According to GGA-PBEsol, InPd in P-6m2 (lattice fixed to that of LiPd) has an electron-phonon resistivity at 300 K of 2.7 micro-ohm cm. According to GGA-PBEsol, ScGaN2 in R-3m has a harmonic mean of the directional hole effective masses of 0.624 m_e. At the GGA-PBEsol level, YAuGe in P63mc (remark: doubtful) shows a mean density of states in a window of roughly ±0.2 eV centred on E_F of 0.148 states/eV per atom. According to GW (G0W0@PBE), cubic Li2S ([110], [001] shear strain component = +4.5%) has a computed VBM–CBM gap of 4.90 eV. At the GGA-PBEsol level, TiSi3C4 in P-4m2 (under biaxial strain of +2% in the (001) plane) shows a transverse elastic wave velocity in the polycrystal of 5.508 km/s and a Debye characteristic temperature from elastic data of 815.4 K. At the GGA-PBEsol level, Cs3RbPd2C4 in Cm shows a volumetric mass density of 4.456 g/cm^3, a mean nearest-neighbour distance of 2.198 Å, a unit cell dimension a of 14.20 Å, a b-axis lattice constant of 5.527 Å, a c-axis length of 9.584 Å and a ∠(a, c) of the conventional cell of 132.4 °. According to r²SCAN, CaSi2 in I4/mmm has a volumetric mass density of 2.219 g/cm^3, a mean nearest-neighbour distance of 2.439 Å, a unit cell dimension a of 4.224 Å, a c-axis length of 8.074 Å and a mean distance between the Si site and its first-shell neighbors of 2.186 Å. Measurements on CaSi2 (R-3m) find a density of 2.5 g/cm³ (298 K). According to PET-OMAD-S (machine-learned potential), Hf2VB6 in R-3m has a G_VRH of 211.6 GPa, a Young's modulus (Voigt–Reuss–Hill average) of 490.6 GPa, a max. Γ phonon freq. (computed cell) of 843.0 cm^-1, a mixing enthalpy with respect to P6/mmm HfB2 and P6/mmm VB2 of 48.71 meV atom⁻¹, a Poisson's ratio (Voigt–Reuss–Hill average) of 0.159 and an isotropic aggregate V_P of 7.384 km/s.